{"formula": "gaseous GeCl3(OAc)", "case": "name: (acetato)trichlorogermane", "xc": "ωB97M-V without VV10//ωB97X-D3(BJ)", "remark": "not checked against measurements", "mean static electronic polarizability ⟨α⟩ [Å³]": 14.8}
{"formula": "gaseous SnEtCl", "case": "name: chloro(ethyl)tin", "xc": "ωB97M-V without VV10//ωB97X-D3(BJ)", "remark": "not checked against measurements", "mean static electronic polarizability ⟨α⟩ [Å³]": 12.5}